Simulation summary

* RbBCl3 [Pnnm]: r2SCAN+rVV10 shifted to the HSE06 gap refractive index at long wavelengths 1.70, electronic permittivity 2.88, refractive index at 589 nm 1.72, birefringence at long wavelengths 0.052, birefringence at 589 nm 0.055, Abbe number 52
* CeHf2MoO8 [No. 65]: r2SCAN+U shifted to the HSE06 gap refractive index at long wavelengths 2.30, electronic permittivity 5.29, refractive index at 589 nm 3.43, birefringence at long wavelengths 0.238, birefringence at 589 nm 2.546, onset of direct absorption at 1 per μm 1.96 eV